MACE-MPA-0 (machine-learned potential) run on SrMg2Ti2O7 (Imm2) finished: heat of formation = -3.11 eV per atom
PBEsol run on Sr2RhGa (R3m) finished: heat of formation = -0.46 eV per atom
r²SCAN run on Cs2NaAlBr6 (Fm-3m) finished: heat of formation = -1.83 eV per atom
r²SCAN+rVV10+SOC run on MgAu2SiSe4 (Pmn21) finished: heat of formation = -0.46 eV per atom
vdW-DF-cx run on Hf2VS2Se4 (P3m1) (remark: doubtful: it includes the strain energy of another functional's geometry) finished: heat of formation = -1.29 eV per atom
HSE06 run on MnFe2Sn (Fm-3m) (remark: not the ground state; doubtful) finished: heat of formation = 0.30 eV per atom
PET-MAD-S 1.6 (machine-learned potential) run on Mg2BN2Cl (C2/c) finished: heat of formation = -1.40 eV per atom
optB88-vdW run on ordered W2.5Mo0.5Al (P-4m2) finished: heat of formation = -0.09 eV per atom
PET-MAD-S 1.6 (machine-learned potential) run on Cu2GaBTeSe3 (P1) finished: heat of formation = -0.30 eV per atom
PBEsol run on TaTi2Fe3Co3Si3 (Imm2) finished: heat of formation = -0.65 eV per atom
AM05+SOC run on CsCaAt3 (P63/mmc) finished: heat of formation = -1.27 eV per atom
PET-OMat-S+D3(BJ) (machine-learned potential) run on AlGaSeS (Pm) finished: heat of formation = -0.73 eV per atom
HSE06 run on Cu3NbS2Te2 (Cmm2) (remark: doubtful: it includes the strain energy of another functional's geometry) finished: heat of formation = -0.58 eV per atom
HSE06 run on LiBGeO4 (I-4) finished: heat of formation = -2.23 eV per atom
HSE06 run on ordered LaSb0.2P0.8 (Immm) finished: heat of formation = -1.71 eV per atom
PBEsol run on In2GaTe2Se (P-3m1) finished: heat of formation = -0.31 eV per atom
MACE-MPA-0 (machine-learned potential) run on Y4Zr3ScP4 (C2/m) finished: heat of formation = -1.08 eV per atom
SCAN run on InYAl4 (P-3m1) finished: heat of formation = -0.25 eV per atom
HSE06 run on LuSbO4 (P2/c) finished: heat of formation = -2.42 eV per atom
r²SCAN run on Ga2Al3PBi4 (R3m) finished: heat of formation = -0.07 eV per atom
r²SCAN run on silver aluminum sulfide (P-4m2) finished: heat of formation = -0.90 eV per atom
PBEsol run on Zr4Ga3Si5 (Cm) finished: heat of formation = -0.67 eV per atom
r²SCAN run on Cu2HgSnTe2Se2 (Fmm2) finished: heat of formation = -0.25 eV per atom
LDA run on Sc3Ag2Zn (P4/mmm) finished: heat of formation = -0.34 eV per atom
rVV10 run on HfSn2S2Se4 (P3m1) finished: heat of formation = -0.72 eV per atom
PBEsol run on Y2PdRh (P4/mmm) finished: heat of formation = -0.83 eV per atom
RPA@r²SCAN run on calcium oxide (P6_3/mmc) finished: heat of formation = -3.12 eV per atom [experiment: CaO (Fm-3m): formation enthalpy = -635.5 kJ/mol (298.15 K)]
rVV10 run on HfZr2S2Se4 (P3m1) finished: heat of formation = -1.43 eV per atom
LDA run on KCa2InCl6 (R3) finished: heat of formation = -2.18 eV per atom
LDA run on LaNi4Cu (F-43m) finished: heat of formation = -0.16 eV per atom [experiment: LaNi4Cu (P6/mmm): formation enthalpy = -143.1 kJ/mol (298 K)]
PBEsol run on Pb2Zn2S3Se (P3m1) finished: heat of formation = -0.49 eV per atom
SCAN run on Sc2AsTe (P6_3/mmc) (remark: doubtful: it includes the strain energy of another functional's geometry) finished: heat of formation = -1.49 eV per atom